HfP2Se6 in P-31c, trigonal was studied in r2SCAN+rVV10, where its computed smallest direct band-gap energy Eg,dir equals 1.83 eV.
Within r2SCAN+rVV10, FeIMnSe2 in P2, monoclinic is found to have a cell volume per atom of 26.0 A^3/atom.
MnNa2O15P5 in P21/m, monoclinic was studied in r2SCAN+U, where its computed smallest direct band-gap energy Eg,dir equals 2.06 eV.
Within r2SCAN, the (01-15) surface of MgOs2O6 in R3 (remark: may be polar) is found to have a surface energy σ of 1.35 J/m².
Within PBEsol+DMFT at 600 K with a fixed double counting, paramagnetic, FeGeHY in P4/nmm, tetragonal (double counting: fixed, bands: pbesol, kelvin: 600) is found to have a paramagnetic DMFT band gap of 0.0 eV, an effective mass enhancement from dynamical mean-field theory of 2.15, a DMFT Sommerfeld coefficient Cel/T per formula unit of 15.9 mJ/(mol K²), a largest screened local moment along one axis from paramagnetic DMFT of 0.97 μ_B and a largest DMFT instantaneous local moment m_inst along the spin quantisation axis of 1.96 μ_B.
Co2HfO6Sn in Pc, monoclinic was studied in r2SCAN+U+rVV10, where its cell volume per atom equals 11.0 A^3/atom.
Co3Cu5 in R-3m, rhombohedral (double counting: fixed, bands: pbesol, kelvin: 600) was studied in PBEsol+DMFT at 600 K with a fixed double counting, paramagnetic, where its paramagnetic DMFT band gap equals 0.0 eV, its effective mass enhancement from dynamical mean-field theory equals 2.63, its DMFT Sommerfeld coefficient Cel/T per formula unit equals 77.7 mJ/(mol K²), its largest screened local moment along one axis from paramagnetic DMFT equals 0.96 μ_B and its largest DMFT instantaneous local moment m_inst along the spin quantisation axis equals 1.64 μ_B.
Within r2SCAN, Mn2PdPt in Cmmm is found to have a modulus of rigidity (G) of 85 GPa and a Young's modulus of 217 GPa.
Within PET-OMat, harmonic, on a structure that the potential relaxed and DFT didn't, Fe3Sb2 in R-3m, rhombohedral is found to have a lowest Γ-point optical phonon frequency from a machine-learned potential (negative if imaginary) of 77 cm-1, a highest Γ-point phonon frequency without LO-TO splitting (machine-learning potential) of 220 cm-1, a lowest vibrational wavenumber among modes that double the unit cell (machine-learned force field, negative when imaginary) of 51 cm-1, an imaginary soft-mode frequency from an ML potential (most negative value, 0 if none) of 0 cm-1, a maximum phonon frequency (machine-learning potential) of 229 cm-1 and an average vibrational frequency calculated with a machine-learned force field of 137 cm-1.
O2PdTi in P21/m, monoclinic was studied in r2SCAN+U, where its ΔHf equals -2.40 eV per atom.
Within HSEsol, CsGe in I41/acd, tetragonal is found to have a computed band-gap energy of 1.40 eV.
Within r2SCAN, BCr3Zn in I4/mmm, tetragonal is found to have a cell volume per atom of 11.8 A^3/atom.